crystal  symmetry  system  method  result
Ba2Pd3AuSn4  P-4m2, No. 115  Mössbauer hyperfine parameters of 119Sn  r2SCAN meta-GGA  mean isomer shift against CaSnO3 or SnO2 1.97 mm/s
RbGdP2S6  P-1  -  r2SCAN+rVV10  magnetisation 0.34 T